Computed values

amorphous gallium zinc oxide with an atomic Ga:Zn ratio of 1:2, Zn atom (neighbours O at 1.92, 1.94, 1.99 and 2.05 Å; nearest metal Zn at 2.72 Å; 4.99 Å from the defect) at an O vacancy holding one H (charge 0; as H on metal; the missing O was bonded to 1 Ga and 3 Zn; nearest metals Ga at 1.7 Å, Zn at 2.0 Å, Zn at 2.8 Å, Zn at 3.1 Å and Ga at 3.5 Å) by HSE06 on r2SCAN geometries (remark: a learned potential made the glass; the structure isn't a minimum in HSE06; it may ionize in a larger cell; this form is never the stable one in HSE06) => site-projected s spin magnetisation (PAW sphere) 0.004 electrons, p component of the local spin magnetization in the PAW sphere 0.001 electrons, d spin density integrated over the atom's PAW sphere 0.001 electrons
amorphous 1:2:1 indium-gallium-zinc oxide, Ga atom (neighbours O at 1.80, 1.83 and 1.85 Å; H at 1.65 Å; nearest metal Ga at 2.84 Å; 1.65 Å from the defect) at an O vacancy holding one H (charge 0; as H on metal; the missing O was bonded to 2 Ga and 1 Zn; nearest metals Zn at 1.7 Å, Ga at 1.9 Å, Ga at 1.9 Å, Ga at 3.1 Å and Zn at 3.3 Å) by LAK on r2SCAN geometries (remark: a learned potential made the glass; it may ionize in a larger cell; this form is never the stable one in HSE06) => site-projected s spin magnetisation (PAW sphere) 0.024 electrons, p component of the local spin magnetization in the PAW sphere 0.037 electrons, d spin density integrated over the atom's PAW sphere 0.008 electrons
amorphous 1:3:2 indium-gallium-zinc oxide, In atom (neighbours O at 2.02, 2.15, 2.15 and 2.61 Å; nearest metal Ga at 2.94 Å; 2.02 Å from the defect) with the most spin in its sphere at an O vacancy with one H 2.4 Å away (charge 0; as H on metal; the missing O was bonded to 2 In, 1 Ga and 1 Zn; the metals nearest to the vacant site are In at 2.0 Å, In at 2.1 Å, Ga at 2.2 Å, Zn at 2.5 Å and Zn at 3.6 Å) by LAK on r2SCAN geometries (remark: a learned potential made the glass; this form is never the stable one in HSE06) => site-projected s spin magnetisation (PAW sphere) 0.155 electrons, p component of the local spin magnetization in the PAW sphere 0.099 electrons, d spin density integrated over the atom's PAW sphere -0.002 electrons
amorphous InGaZnO4 cooled from the melt at 3 K/ps, In atom (neighbours O at 2.07, 2.11, 2.13, 2.20, 2.39 and 2.40 Å; nearest metal Zn at 2.84 Å; 5.5 Å from the defect) at an O vacancy with one H 2.8 Å away (charge 0; as H on metal; the missing O was bonded to 1 Ga and 3 Zn; the metals nearest to the vacant site are Zn at 1.9 Å, In at 2.2 Å, Zn at 2.6 Å, Zn at 2.7 Å and Zn at 3.1 Å) by LAK on r2SCAN geometries (remark: a learned potential made the glass; it may ionize in a larger cell; this form is never the stable one in HSE06) => site-projected s spin magnetisation (PAW sphere) 0.002 electrons, p component of the local spin magnetization in the PAW sphere 0.001 electrons, d spin density integrated over the atom's PAW sphere 0.000 electrons
amorphous gallium zinc oxide with an atomic Ga:Zn ratio of 2:1, Ga atom (neighbours O at 1.85, 1.88, 1.89, 1.97 and 2.04 Å; nearest metal Zn at 2.85 Å; 3.62 Å from the defect) at an O vacancy (charge +1; the missing O was bonded to 2 Ga and 1 Zn; nearest metals Ga at 1.6 Å, Zn at 1.8 Å, Ga at 3.1 Å, Zn at 3.3 Å and Ga at 3.5 Å) by LAK on r2SCAN geometries (remark: a learned potential made the glass; this form is never the stable one in HSE06) => site-projected s spin magnetisation (PAW sphere) 0.002 electrons, p component of the local spin magnetization in the PAW sphere 0.001 electrons, d spin density integrated over the atom's PAW sphere 0.001 electrons
amorphous In-Ga oxide (In:Ga = 1:2), Ga atom (neighbours O at 1.81, 1.85, 1.98 and 1.98 Å; nearest metal In at 2.90 Å; 4.48 Å from the defect) at an O vacancy holding one H (charge 0; as H on metal; the missing O was bonded to 1 In and 2 Ga; nearest metals Ga at 1.7 Å, Ga at 1.9 Å, Ga at 3.0 Å, Ga at 3.2 Å and In at 3.3 Å) by LAK on r2SCAN geometries (remark: a learned potential made the glass; it may ionize in a larger cell; this form is never the stable one in HSE06) => site-projected s spin magnetisation (PAW sphere) 0.058 electrons, p component of the local spin magnetization in the PAW sphere 0.065 electrons, d spin density integrated over the atom's PAW sphere 0.013 electrons
amorphous gallium zinc oxide with an atomic Ga:Zn ratio of 5:1, H atom (neighbours Ga at 1.69 Å (which has 3 O), Ga at 1.78 Å (4 O), Ga at 2.10 Å (3 O); nearest O at 2.46 and 2.48 Å) at an O vacancy holding one H (charge 0; as H on metal; the missing O was bonded to 3 Ga; nearest metals Ga at 1.6 Å, Ga at 1.7 Å, Ga at 2.3 Å, Ga at 3.3 Å and Ga at 3.4 Å) by HSE06 on r2SCAN geometries (remark: a learned potential made the glass; this form is never the stable one in HSE06) => site-projected s spin magnetisation (PAW sphere) 0.067 electrons
amorphous In-Ga oxide (In:Ga = 3:1), O atom (neighbours In at 2.15 Å (which has 5 O), In at 2.20 Å (4 O), In at 2.22 Å (6 O), In at 2.40 Å (6 O); 3.27 Å from the defect) at an O vacancy holding one H (charge 0; as H on metal; the missing O was bonded to 2 In and 1 Ga; nearest metals In at 2.0 Å, Ga at 2.2 Å, Ga at 2.9 Å, In at 3.3 Å and In at 3.6 Å) by r2SCAN (remark: a learned potential made the glass; it may ionize in a larger cell; this form is never the stable one in HSE06) => site-projected s spin magnetisation (PAW sphere) 0.011 electrons, p component of the local spin magnetization in the PAW sphere 0.045 electrons
amorphous gallium zinc oxide with an atomic Ga:Zn ratio of 1:1, Ga atom (neighbours O at 1.84, 1.85, 1.89 and 1.94 Å; nearest metal Zn at 3.00 Å; 4.5 Å from the defect) at an O vacancy holding one H (charge 0; as H on metal; the missing O was bonded to 1 Ga and 3 Zn; nearest metals Zn at 1.9 Å, Zn at 2.1 Å, Ga at 2.1 Å, Zn at 3.0 Å and Ga at 3.3 Å) by LAK on r2SCAN geometries (remark: a learned potential made the glass; the structure isn't a minimum in HSE06; it may ionize in a larger cell; this form is never the stable one in HSE06) => site-projected s spin magnetisation (PAW sphere) 0.007 electrons, p component of the local spin magnetization in the PAW sphere 0.001 electrons, d spin density integrated over the atom's PAW sphere 0.000 electrons
amorphous Ga2O3 (a-Ga2O3), Ga atom (neighbours O at 1.84, 1.86, 1.87 and 1.87 Å; nearest metal Ga at 2.89 Å; 6.69 Å from the defect) at an O vacancy holding one H (charge 0; as H on metal; the missing O was bonded to 3 Ga; nearest metals Ga at 2.0 Å, Ga at 2.1 Å, Ga at 2.1 Å, Ga at 3.0 Å and Ga at 3.2 Å) by HSE06 on r2SCAN geometries (remark: a learned potential made the glass; this form is never the stable one in HSE06) => site-projected s spin magnetisation (PAW sphere) 0.003 electrons, p component of the local spin magnetization in the PAW sphere 0.003 electrons, d spin density integrated over the atom's PAW sphere 0.001 electrons
amorphous 2:1:3 indium-gallium-zinc oxide, H atom (neighbours In at 1.90 Å (which has 5 O), In at 2.06 Å (5 O); nearest O at 2.60 and 2.72 Å) at an O vacancy holding one H (charge 0; as H on metal; the missing O was bonded to 1 In and 2 Zn; nearest metals Zn at 1.9 Å, In at 2.2 Å, Zn at 2.2 Å, In at 2.8 Å and Zn at 3.1 Å) by LAK on r2SCAN geometries (remark: a learned potential made the glass; it may ionize in a larger cell; this form is never the stable one in HSE06) => site-projected s spin magnetisation (PAW sphere) 0.021 electrons
amorphous gallium zinc oxide with an atomic Ga:Zn ratio of 1:5, Zn atom (neighbours O at 1.95, 2.01, 2.03 and 2.15 Å; nearest metal Zn at 2.73 Å; 5.11 Å from the defect) at an O vacancy holding one H (charge 0; as H on metal; the missing O was bonded to 2 Ga and 1 Zn; nearest metals Ga at 1.7 Å, Zn at 2.0 Å, Ga at 2.9 Å, Zn at 3.0 Å and Zn at 3.3 Å) by LAK on r2SCAN geometries (remark: a learned potential made the glass; it may ionize in a larger cell; this form is never the stable one in HSE06) => site-projected s spin magnetisation (PAW sphere) 0.003 electrons, p component of the local spin magnetization in the PAW sphere 0.002 electrons, d spin density integrated over the atom's PAW sphere 0.000 electrons
amorphous In-Ga-Zn oxide (In:Ga:Zn = 1:4:1), O atom (neighbours Ga at 1.87 Å (which has 4 O), Ga at 1.92 Å (4 O), In at 2.19 Å (5 O); 2.87 Å from the defect) at an O vacancy (charge +1; the missing O was bonded to 3 Ga; nearest metals Ga at 1.8 Å, Ga at 2.1 Å, Ga at 3.0 Å, Zn at 3.1 Å and Ga at 3.5 Å) by LAK on r2SCAN geometries (remark: a learned potential made the glass; this form is never the stable one in HSE06) => site-projected s spin magnetisation (PAW sphere) 0.007 electrons, p component of the local spin magnetization in the PAW sphere 0.037 electrons
amorphous 1:1:2 indium-gallium-zinc oxide, O atom (neighbours Ga at 1.87 Å (which has 4 O), Zn at 1.94 Å (3 O), Zn at 2.11 Å (4 O), In at 2.26 Å (5 O); 2.51 Å from the defect) at an O vacancy with one H 2.1 Å away (charge 0; as H on metal; the missing O was bonded to 1 In, 1 Ga and 2 Zn; the metals nearest to the vacant site are Zn at 1.6 Å, Zn at 1.9 Å, In at 2.2 Å, Ga at 3.0 Å and Ga at 3.5 Å) by LAK on r2SCAN geometries (remark: a learned potential made the glass; it may ionize in a larger cell; this form is never the stable one in HSE06) => site-projected s spin magnetisation (PAW sphere) 0.003 electrons, p component of the local spin magnetization in the PAW sphere 0.029 electrons
amorphous 5:1:6 indium-gallium-zinc oxide, In atom (neighbours O at 2.10, 2.13, 2.17, 2.20 and 2.22 Å; nearest metal Zn at 2.99 Å; 2.16 Å from the defect) at an O vacancy with one H 2.7 Å away (charge 0; as H on metal; the missing O was bonded to 1 In and 3 Zn; the metals nearest to the vacant site are Zn at 1.9 Å, Zn at 2.0 Å, In at 2.2 Å, Zn at 2.2 Å and Zn at 3.1 Å) by LAK on r2SCAN geometries (remark: a learned potential made the glass; it may ionize in a larger cell; this form is never the stable one in HSE06) => site-projected s spin magnetisation (PAW sphere) 0.004 electrons, p component of the local spin magnetization in the PAW sphere 0.002 electrons, d spin density integrated over the atom's PAW sphere 0.002 electrons
amorphous indium gallium oxide with an atomic In:Ga ratio of 1:5, Ga atom (neighbours O at 1.79, 1.83, 1.85 and 1.90 Å; nearest metal Ga at 2.89 Å; 3.77 Å from the defect) at an O vacancy holding one H (charge 0; as H on metal; the missing O was bonded to 1 In and 2 Ga; nearest metals Ga at 1.7 Å, In at 1.9 Å, Ga at 2.3 Å, Ga at 3.3 Å and In at 3.4 Å) by r2SCAN (remark: a learned potential made the glass; this form is never the stable one in HSE06) => site-projected s spin magnetisation (PAW sphere) 0.004 electrons, p component of the local spin magnetization in the PAW sphere 0.004 electrons, d spin density integrated over the atom's PAW sphere 0.001 electrons